Computed values

r2SCAN run on Ti2Ni2RhIrGa2 in P-4m2 finished: field gradient Vzz (Ti) = 0.96 ×10²¹ V/m², field gradient's asymmetry (Ti) = 0.90, quadrupole coupling size (Ti) = 5.75 MHz, highest NQR line (Ti) = 1.12 MHz, field gradient Vzz (Rh) = -0.46 ×10²¹ V/m², field gradient's asymmetry (Rh) = 0.83
r2SCAN run on Ni2Ru in C2/m finished: field gradient Vzz (Ru) = -1.37 ×10²¹ V/m², field gradient's asymmetry (Ru) = 0.92, quadrupole coupling size (Ru) = 15.3 MHz, highest NQR line (Ru) = 4.10 MHz
r2SCAN run on Sr2Au5Al in I4mm, No. 107 finished: field gradient Vzz (Sr) = 5.67 ×10²¹ V/m², field gradient's asymmetry (Sr) = 0.28, quadrupole coupling size (Sr) = 41.8 MHz, highest NQR line (Sr) = 6.93 MHz, field gradient Vzz (Al) = 1.55 ×10²¹ V/m², field gradient's asymmetry (Al) = 0.00
r²SCAN+rVV10 run on C22H18CuN10O14S4 in P-1, No. 2 finished: field gradient Vzz (Cu) = -8.80 ×10²¹ V/m², field gradient's asymmetry (Cu) = 0.25, quadrupole coupling size (Cu) = 46.8 MHz, highest NQR line (Cu) = 23.7 MHz
r²SCAN+rVV10 run on Na3AgNp2Te6 in C2/m, No. 12 finished: field gradient Vzz (Ag) = 0.95 ×10²¹ V/m², field gradient's asymmetry (Ag) = 0.19
r2SCAN run on Li2B2S5 in Cmcm finished: field gradient Vzz (Li) = 0.128 ×10²¹ V/m², field gradient's asymmetry (Li) = 0.51, quadrupole coupling size (Li) = 0.124 MHz, highest NQR line (Li) = 0.065 MHz, field gradient Vzz (B) = 2.35 ×10²¹ V/m², field gradient's asymmetry (B) = 0.22
r2SCAN run on ZrCuGe in Pnma, No. 62 finished: field gradient Vzz (Zr) = -4.32 ×10²¹ V/m², field gradient's asymmetry (Zr) = 0.40, quadrupole coupling size (Zr) = 18.4 MHz, highest NQR line (Zr) = 5.35 MHz, field gradient Vzz (Cu) = 1.42 ×10²¹ V/m², field gradient's asymmetry (Cu) = 0.59
r2SCAN run on Y2Mo2Si2C in C2/m, No. 12 finished: field gradient Vzz (Si) = 2.37 ×10²¹ V/m², field gradient's asymmetry (Si) = 0.47, field gradient Vzz (C) = -3.08 ×10²¹ V/m², field gradient's asymmetry (C) = 0.55
r2SCAN run on Ca6AuN3Br2 in P-3m1, No. 164 finished: field gradient Vzz (Br) = 10.3 ×10²¹ V/m², field gradient's asymmetry (Br) = 0.00, quadrupole coupling size (Br) = 77.2 MHz, highest NQR line (Br) = 38.6 MHz
r²SCAN+U+rVV10 run on Mo2OCl8 in C2/m finished: field gradient Vzz (Mo) = 11.9 ×10²¹ V/m², field gradient's asymmetry (Mo) = 0.43, quadrupole coupling size (Mo) = 6.34 MHz, highest NQR line (Mo) = 1.84 MHz, field gradient Vzz (O) = 2.94 ×10²¹ V/m², field gradient's asymmetry (O) = 0.09
r2SCAN run on Sr2Ni3AgAs4 in P-4m2 finished: field gradient Vzz (Sr) = 1.03 ×10²¹ V/m², field gradient's asymmetry (Sr) = 0.65, quadrupole coupling size (Sr) = 7.58 MHz, highest NQR line (Sr) = 1.22 MHz, field gradient Vzz (Ag) = 0.62 ×10²¹ V/m², field gradient's asymmetry (Ag) = 0.00
r²SCAN+rVV10 run on Tl2CuVS4 in Fddd, No. 70 finished: field gradient Vzz (V) = 0.61 ×10²¹ V/m², field gradient's asymmetry (V) = 0.74, quadrupole coupling size (V) = 0.768 MHz, highest NQR line (V) = 0.155 MHz, field gradient Vzz (S) = 3.92 ×10²¹ V/m², field gradient's asymmetry (S) = 0.05